First-principles data

When Br3 O1 P1 (#62) is calculated with r2SCAN+rVV10, the electron effective mass is 1.30 m₀.
We ran r2SCAN+rVV10 on Rb2TiI4F2 (C2/m) and found that its occupation n_4p per Rb atom is 6.0, its normalized first moment of the occupied Rb 4p projected density of states about the VBM is -10.17 eV, its occupation n_3d per Ti atom is 2.2, its normalized first moment of the occupied Ti 3d projected density of states about the VBM is -3.57 eV, its occupation n_5p per I atom is 5.4 and its normalized first moment of the occupied I 5p projected density of states about the VBM is -1.50 eV.
We ran r²SCAN on Ag3 S2 (#43) and found that its Vzz at the S nucleus is -3.38 ×10²¹ V/m², its asymmetry parameter of the electric field gradient at S is 0.74, its S NQCC (absolute value) is 5.67 MHz and its position of the highest-frequency peak in the sulfur NQR spectrum is 3.09 MHz.
When In1 Mo6 Te6 (#12) is calculated with r2SCAN+rVV10, the band center ε_5s − EF of occupied Te states is -11.24 eV, the occupation n_5p per Te atom is 4.3 and the band center ε_5p − EF of occupied Te states is -2.81 eV.
We ran r²SCAN on Au3 Pd1 Sr2 (#25) and found that its bare plasma frequency ωpl is 4.54 eV, its Fermi velocity vF (rms) is 7.87 ×10⁵ m/s, its ρ·λ is 19.3 ×10⁻¹⁶ Ω m², its minimum plasma frequency is 3.71 eV, its maximum plasma frequency is 5.20 eV and its electrical resistivity times electron mean free path (ρ·λ) for transport along the best axis is 14.1 ×10⁻¹⁶ Ω m².
When Co2VIn (P4/mmm) is calculated with r²SCAN, the avg. Im ε_inter for λ from 800 to 2500 nm is 25.
When H1 Pa1 Ru3 (#221) is calculated with r²SCAN, the NN Ru–H separation is 2.03 angstrom and the NN Pa–Ru separation is 2.87 angstrom.
We ran r2SCAN+rVV10 on Cs1 Lu1 Se1 Te2 Zn1 (#63) and found that its normalized first moment of the occupied Zn 3d projected density of states about the VBM is -6.98 eV, its occupation n_5s per Te atom is 1.8, its normalized first moment of the occupied Te 5s projected density of states about the VBM is -10.59 eV, its occupation n_5p per Te atom is 4.8, its normalized first moment of the occupied Te 5p projected density of states about the VBM is -1.84 eV and its occupation n_4p per Se atom is 5.0.
We ran r2SCAN+rVV10 on Br6 K1 Os1 (#166) and found that its average Bader charge of K is 0.88 e, its average Bader charge of Os is 1.28 e and its average Bader charge of Br is -0.36 e.
When Ag2 Al1 Ge1 Te4 (#31) is calculated with r2SCAN+rVV10, the Ag 4d partial density of states at the Fermi level per eV per Ag atom is 0.034, the Al 3p partial density of states at the Fermi level per eV per Al atom is 0.096, the Ge 4s partial density of states at the Fermi level per eV per Ge atom is 0.30, the Ge 4p partial density of states at the Fermi level per eV per Ge atom is 0.064, the Te 5s partial density of states at the Fermi level per eV per Te atom is 0.013 and the Te 5p partial density of states at the Fermi level per eV per Te atom is 0.25.
We ran r²SCAN on As1 O6 Rh2 (#136) and found that its T_Curie is 86 K, its magnetic transition temperature (MFA) is 146 K, its Weiss temperature is 146 K and its magnon band width is 374 meV.
We ran r²SCAN on Ga4 Hf2 Ta3 (#14) and found that its occupation n_4p per Ga atom is 2.4 and its band center ε_4p − EF of occupied Ga states is -2.83 eV.
We ran r²SCAN on C3 W2 Y4 Zn3 (#15) and found that its D(EF) with spin-orbit interaction is 0.44 per eV per atom and its SOC-corrected cohesive energy is 5.27 eV atom⁻¹.
When C14H32Cl8Fe2N4O6 (P-1) is calculated with r2SCAN+rVV10, the occupation n_2p per C atom is 2.8, the normalized first moment of the occupied C 2p projected density of states about the VBM is -5.52 eV, the occupation n_2p per O atom is 4.8, the normalized first moment of the occupied O 2p projected density of states about the VBM is -4.25 eV, the occupation n_3p per Cl atom is 5.6 and the normalized first moment of the occupied Cl 3p projected density of states about the VBM is -1.45 eV.
We ran r2SCAN+rVV10 on As1 K2 (#166) and found that its ΔE(VB1–VB2) is 0.00 eV.
When Au1 Ba1 Bi2 Pt1 (#11) is calculated with r2SCAN+rVV10, the Vzz at the Ba nucleus is 2.14 ×10²¹ V/m², the asymmetry parameter of the electric field gradient at Ba is 0.50, the Ba NQCC (absolute value) is 12.2 MHz and the position of the highest-frequency peak in the barium NQR spectrum is 6.35 MHz.